Computed values

We ran PBE0-D3(BJ)//ωB97X-D3(BJ) on electron attachment to an isolated AlCl2(NCO) molecule with dissociation into neutral AlCl2 and the NCO⁻ anion (remark: not checked against measurements) and found that its thermodynamic threshold (T = 0 K) is 1.61 eV.
We ran r2SCAN+rVV10 on H2 adsorbed on a-Al2O3 substrate with 7.2 OH per nm² after the Ru(DMBD)(CO)3 precursor has reacted to give surface-bound Ru(DMBD)(CO)2 and free CO (A = 1.11 nm² per cell) (remark: one patch of a glass that a learned potential made; the slab has a lower form) and found that its change in the cell's dipole moment on adsorption (positive if its positive end points outward) is -0.01 e Å, its zero-point energy correction to the adsorption energy is 0.05 eV and its entropy change on adsorption (harmonic approximation, 250 °C, 1 bar) is -68 J/(mol K).
When the band of the scissor of SiH2 bonded to Si (mixed with the scissor of SiH2 bonded to two Si; one mode per cell) at the reacting site after the step Si2H6(g) → Si2H5* + H* (at the two atoms of one dimer (bare Si and bare Si)) on clean, 2×1-reconstructed (001) face of silicon (in-plane cell area of 2.4 nm²) is calculated with PBEsol (remark: not checked against measurements; the product may have lower forms), the IR intensity per cell with the field normal to the surface is 1.3 km/mol.
We ran a collision-limit estimate on r2SCAN-D4//PBE0-D3(BJ) on the gas-phase reaction ScCp2I → ScCp2 + I (remark: not checked against measurements) and found that its upper-bound log10 k(p→∞) at 200 °C, with k in s⁻¹ is -21.8, its upper-bound log10 k(p→∞) at 300 °C, with k in s⁻¹ is -15.1 and its upper-bound log10 k(p→∞) at 400 °C, with k in s⁻¹ is -10.4.
We ran transition-state theory on r2SCAN+rVV10 on the reaction [C11H19O2]* + MoO2Cl2 → Cl* + [C11H19O2]MoO2Cl at a full inhibitor layer of 2,2,6,6-tetramethyl-3,5-heptanedione (enol) (bound by Hthd + NH2* → C11H19O2* + NH3; 1.7 per nm²), less one molecule per cell, on amorphous Si3N4 with 4.3 NH2 and 4.3 NH per nm² (1.16 nm² cell, gas at 10 Pa) (remark: not checked against measurements; its edge-sharing tetrahedra may be unusually reactive; one patch of a glass that a learned potential made; the reference layer relaxed to a lower form; the slab has a lower form; with estimated vibrations) and found that its log10 of the net rate per site in s⁻¹ at 250 °C, for this reaction in the absence of competing ones is -17.4, its log10 of the net rate per site in s⁻¹ at 400 °C, for this reaction in the absence of competing ones is -13.6 and its log10 of the net rate per site in s⁻¹ at 550 °C, for this reaction in the absence of competing ones is -11.2.
When W substituting for Ta in amorphous Ir45Ta55 (site-averaged) is calculated with r2SCAN (remark: not checked against measurements; a learned potential made the glass; only 2 sites gave a value; sites were chosen for an easy hop of the host's atom), the vacancy binding energy, Eb, with a neighbouring Ta vacancy (positive if attractive) is -0.56 eV and the activation barrier for a jump into an adjacent vacant Ta site is 1.06 eV.
We ran PBE0-D3(BJ)//ωB97X-D3(BJ) on the gas-phase ion-pair formation e⁻ + AlCl(NH2)2 → AlCl(NH2)⁺ + NH2⁻ + e⁻ (remark: not checked against measurements) and found that its thermodynamic threshold (T = 0 K) is 11.21 eV.
When Sb_Pt at the (111) CTB in cubic platinum (Pt) (Fm-3m) is calculated with r2SCAN (remark: this method missed its lab check), the change in fault energy per 1% of sites, estimated for a dilute random solid solution is -3.4 mJ/m².